{"compound": "Sr + W system (two neutral atoms in free space)", "system": "pair energy minus the sum of the isolated-atom energies, lowest state found", "method": "scalar-relativistic LDA", "remark": "not checked against measurements", "interaction potential at an internuclear distance of 0.8 Å [eV]": 580.1, "interaction potential at an internuclear distance of 0.9 Å [eV]": 357.5, "interaction potential at an internuclear distance of 1 Å [eV]": 222.9}
{"compound": "Be + Y system (two neutral atoms in free space)", "system": "pair energy minus the sum of the isolated-atom energies, lowest state found", "method": "scalar-relativistic Hartree-Fock", "remark": "not checked against measurements", "interaction potential at an internuclear distance of 0.1 Å [eV]": 10734.8, "interaction potential at an internuclear distance of 0.125 Å [eV]": 7414.7, "interaction potential at an internuclear distance of 0.15 Å [eV]": 5357.8, "interaction potential at an internuclear distance of 0.2 Å [eV]": 3104.2, "interaction potential at an internuclear distance of 0.25 Å [eV]": 2007.1, "interaction potential at an internuclear distance of 0.3 Å [eV]": 1391.0}
{"compound": "P + Rh system (two neutral atoms in free space)", "system": "pair energy minus the sum of the isolated-atom energies, lowest state found", "method": "scalar-relativistic ωB97M-V", "remark": "not checked against measurements", "interaction potential at an internuclear distance of 1.8 Å [eV]": -2.387, "interaction potential at an internuclear distance of 2 Å [eV]": -2.923}
{"compound": "Be + As system (two neutral atoms in free space)", "system": "pair energy minus the sum of the isolated-atom energies, lowest state found", "method": "scalar-relativistic Hartree-Fock", "remark": "not checked against measurements", "interaction potential at an internuclear distance of 0.1 Å [eV]": 9247.1, "interaction potential at an internuclear distance of 0.125 Å [eV]": 6419.9, "interaction potential at an internuclear distance of 0.15 Å [eV]": 4647.5, "interaction potential at an internuclear distance of 0.2 Å [eV]": 2642.2, "interaction potential at an internuclear distance of 0.25 Å [eV]": 1639.5, "interaction potential at an internuclear distance of 0.3 Å [eV]": 1095.7}
{"compound": "Al + Xe system (two neutral atoms in free space)", "system": "pair energy minus the sum of the isolated-atom energies, lowest state found", "method": "scalar-relativistic LDA", "remark": "not checked against measurements", "interaction potential at an internuclear distance of 1.2 Å [eV]": 65.92, "interaction potential at an internuclear distance of 1.3 Å [eV]": 47.42, "interaction potential at an internuclear distance of 1.4 Å [eV]": 33.97, "interaction potential at an internuclear distance of 1.5 Å [eV]": 24.18, "interaction potential at an internuclear distance of 1.6 Å [eV]": 17.11, "interaction potential at an internuclear distance of 1.8 Å [eV]": 8.479}
{"compound": "an isolated pair of neutral Pd and Pt atoms", "system": "lowest electronic state found, relative to the separate atoms", "method": "scalar-relativistic ωB97M-V", "remark": "not checked against measurements; lacks spin-orbit coupling, which matters here", "interaction potential at an internuclear distance of 1.8 Å [eV]": 5.012, "interaction potential at an internuclear distance of 2 Å [eV]": 0.546, "interaction potential at an internuclear distance of 2.2 Å [eV]": -0.915}
{"compound": "Zr + Hg system (two neutral atoms in free space)", "system": "pair energy minus the sum of the isolated-atom energies, lowest state found", "method": "scalar-relativistic PBE0", "remark": "not checked against measurements", "interaction potential at an internuclear distance of 2.4 Å [eV]": 0.370, "interaction potential at an internuclear distance of 2.6 Å [eV]": -0.214, "interaction potential at an internuclear distance of 2.8 Å [eV]": -0.414}
{"compound": "an isolated pair of neutral Mn and Xe atoms", "system": "lowest electronic state found, relative to the separate atoms", "method": "scalar-relativistic Hartree-Fock", "remark": "not checked against measurements", "interaction potential at an internuclear distance of 3.5 Å [eV]": 0.288, "interaction potential at an internuclear distance of 3.75 Å [eV]": 0.177}
{"compound": "Al + Fe system (two neutral atoms in free space)", "system": "pair energy minus the sum of the isolated-atom energies, lowest state found", "method": "scalar-relativistic PBE0", "remark": "not checked against measurements", "interaction potential at an internuclear distance of 0.45 Å [eV]": 926.2, "interaction potential at an internuclear distance of 0.5 Å [eV]": 682.7, "interaction potential at an internuclear distance of 0.6 Å [eV]": 397.3, "interaction potential at an internuclear distance of 0.7 Å [eV]": 245.9, "interaction potential at an internuclear distance of 0.8 Å [eV]": 152.0, "interaction potential at an internuclear distance of 0.9 Å [eV]": 92.04}
{"compound": "Ru + W system (two neutral atoms in free space)", "system": "pair energy minus the sum of the isolated-atom energies, lowest state found", "method": "scalar-relativistic CCSD(T)", "remark": "not checked against measurements; lacks spin-orbit coupling, which matters here", "interaction potential at an internuclear distance of 1.2 Å [eV]": 75.89, "interaction potential at an internuclear distance of 1.3 Å [eV]": 42.86, "interaction potential at an internuclear distance of 1.4 Å [eV]": 22.64, "interaction potential at an internuclear distance of 1.5 Å [eV]": 10.43, "interaction potential at an internuclear distance of 1.6 Å [eV]": 3.206, "interaction potential at an internuclear distance of 1.8 Å [eV]": -2.818}
{"compound": "Cr + Re system (two neutral atoms in free space)", "system": "pair energy minus the sum of the isolated-atom energies, lowest state found", "method": "scalar-relativistic Hartree-Fock", "remark": "not checked against measurements; lacks spin-orbit coupling, which matters here", "interaction potential at an internuclear distance of 1.6 Å [eV]": 10.69, "interaction potential at an internuclear distance of 1.8 Å [eV]": 5.594, "interaction potential at an internuclear distance of 2 Å [eV]": 3.040}
{"compound": "La + Ta system (two neutral atoms in free space)", "system": "pair energy minus the sum of the isolated-atom energies, lowest state found", "method": "scalar-relativistic CCSD(T)", "remark": "not checked against measurements; lacks spin-orbit coupling, which matters here", "interaction potential at an internuclear distance of 1.8 Å [eV]": 5.753, "interaction potential at an internuclear distance of 2 Å [eV]": -0.013, "interaction potential at an internuclear distance of 2.2 Å [eV]": -2.235}
{"compound": "Ag + Ta system (two neutral atoms in free space)", "system": "pair energy minus the sum of the isolated-atom energies, lowest state found", "method": "scalar-relativistic PBE0", "remark": "not checked against measurements", "interaction potential at an internuclear distance of 0.9 Å [eV]": 398.2, "interaction potential at an internuclear distance of 1 Å [eV]": 242.9}
{"compound": "Ca + As system (two neutral atoms in free space)", "system": "pair energy minus the sum of the isolated-atom energies, lowest state found", "method": "scalar-relativistic PBE0", "remark": "not checked against measurements", "interaction potential at an internuclear distance of 0.2 Å [eV]": 12001.1, "interaction potential at an internuclear distance of 0.25 Å [eV]": 7313.7, "interaction potential at an internuclear distance of 0.3 Å [eV]": 4744.2, "interaction potential at an internuclear distance of 0.35 Å [eV]": 3256.8, "interaction potential at an internuclear distance of 0.4 Å [eV]": 2339.8, "interaction potential at an internuclear distance of 0.45 Å [eV]": 1690.7}
{"compound": "Nb + Cs system (two neutral atoms in free space)", "system": "pair energy minus the sum of the isolated-atom energies, lowest state found", "method": "scalar-relativistic ωB97M-V", "remark": "not checked against measurements", "interaction potential at an internuclear distance of 1.4 Å [eV]": 59.79, "interaction potential at an internuclear distance of 1.5 Å [eV]": 40.32, "interaction potential at an internuclear distance of 1.6 Å [eV]": 27.16, "interaction potential at an internuclear distance of 1.8 Å [eV]": 12.02, "interaction potential at an internuclear distance of 2 Å [eV]": 4.943, "interaction potential at an internuclear distance of 2.2 Å [eV]": 1.757}
{"compound": "an isolated pair of neutral Cl and V atoms", "system": "lowest electronic state found, relative to the separate atoms", "method": "scalar-relativistic ωB97M-V", "remark": "not checked against measurements", "interaction potential at an internuclear distance of 1.1 Å [eV]": 46.12, "interaction potential at an internuclear distance of 1.2 Å [eV]": 29.38, "interaction potential at an internuclear distance of 1.3 Å [eV]": 18.10, "interaction potential at an internuclear distance of 1.4 Å [eV]": 10.46, "interaction potential at an internuclear distance of 1.5 Å [eV]": 5.246, "interaction potential at an internuclear distance of 1.6 Å [eV]": 1.737}
{"compound": "Be + Pb system (two neutral atoms in free space)", "system": "pair energy minus the sum of the isolated-atom energies, lowest state found", "method": "scalar-relativistic CCSD(T)", "remark": "not checked against measurements", "interaction potential at an internuclear distance of 0.7 Å [eV]": 205.1}
{"compound": "Zn + Hf system (two neutral atoms in free space)", "system": "pair energy minus the sum of the isolated-atom energies, lowest state found", "method": "scalar-relativistic ωB97M-V", "remark": "not checked against measurements", "interaction potential at an internuclear distance of 0.35 Å [eV]": 7644.0, "interaction potential at an internuclear distance of 0.4 Å [eV]": 5139.6, "interaction potential at an internuclear distance of 0.45 Å [eV]": 3584.7, "interaction potential at an internuclear distance of 0.5 Å [eV]": 2569.7, "interaction potential at an internuclear distance of 0.6 Å [eV]": 1376.9, "interaction potential at an internuclear distance of 0.7 Å [eV]": 748.5}
{"compound": "Cu + Y system (two neutral atoms in free space)", "system": "pair energy minus the sum of the isolated-atom energies, lowest state found", "method": "scalar-relativistic MP2", "remark": "not checked against measurements", "interaction potential at an internuclear distance of 0.8 Å [eV]": 312.3, "interaction potential at an internuclear distance of 1.8 Å [eV]": 1.631, "interaction potential at an internuclear distance of 2 Å [eV]": -0.422, "interaction potential at an internuclear distance of 2.2 Å [eV]": -1.525}
{"compound": "an isolated pair of neutral Si and P atoms", "system": "lowest electronic state found, relative to the separate atoms", "method": "scalar-relativistic r2SCAN", "remark": "not checked against measurements", "interaction potential at an internuclear distance of 0.9 Å [eV]": 83.39, "interaction potential at an internuclear distance of 1 Å [eV]": 56.48, "interaction potential at an internuclear distance of 1.1 Å [eV]": 37.86, "interaction potential at an internuclear distance of 1.2 Å [eV]": 24.32, "interaction potential at an internuclear distance of 1.3 Å [eV]": 14.44, "interaction potential at an internuclear distance of 1.4 Å [eV]": 7.465}
{"compound": "Cl + Sc system (two neutral atoms in free space)", "system": "pair energy minus the sum of the isolated-atom energies, lowest state found", "method": "scalar-relativistic ωB97M-V", "remark": "not checked against measurements", "interaction potential at an internuclear distance of 0.45 Å [eV]": 1076.0, "interaction potential at an internuclear distance of 0.5 Å [eV]": 810.4, "interaction potential at an internuclear distance of 0.6 Å [eV]": 489.8, "interaction potential at an internuclear distance of 0.7 Å [eV]": 315.7, "interaction potential at an internuclear distance of 0.8 Å [eV]": 199.3, "interaction potential at an internuclear distance of 0.9 Å [eV]": 124.2}
{"compound": "K + Ru system (two neutral atoms in free space)", "system": "pair energy minus the sum of the isolated-atom energies, lowest state found", "method": "scalar-relativistic Hartree-Fock", "remark": "not checked against measurements", "interaction potential at an internuclear distance of 2 Å [eV]": 3.681, "interaction potential at an internuclear distance of 2.2 Å [eV]": 2.126, "interaction potential at an internuclear distance of 2.4 Å [eV]": 1.247, "interaction potential at an internuclear distance of 2.6 Å [eV]": 0.690}
{"compound": "Be + Zn system (two neutral atoms in free space)", "system": "pair energy minus the sum of the isolated-atom energies, lowest state found", "method": "scalar-relativistic MP2", "remark": "not checked against measurements", "interaction potential at an internuclear distance of 0.35 Å [eV]": 682.8, "interaction potential at an internuclear distance of 0.4 Å [eV]": 493.2, "interaction potential at an internuclear distance of 0.45 Å [eV]": 366.0, "interaction potential at an internuclear distance of 0.5 Å [eV]": 274.6, "interaction potential at an internuclear distance of 0.6 Å [eV]": 156.0, "interaction potential at an internuclear distance of 0.7 Å [eV]": 91.14}
{"compound": "F + Ca system (two neutral atoms in free space)", "system": "pair energy minus the sum of the isolated-atom energies, lowest state found", "method": "scalar-relativistic MP2", "remark": "not checked against measurements", "interaction potential at an internuclear distance of 0.9 Å [eV]": 50.16, "interaction potential at an internuclear distance of 1 Å [eV]": 31.03, "interaction potential at an internuclear distance of 1.1 Å [eV]": 19.01, "interaction potential at an internuclear distance of 1.2 Å [eV]": 10.70, "interaction potential at an internuclear distance of 1.3 Å [eV]": 4.755, "interaction potential at an internuclear distance of 1.4 Å [eV]": 0.605}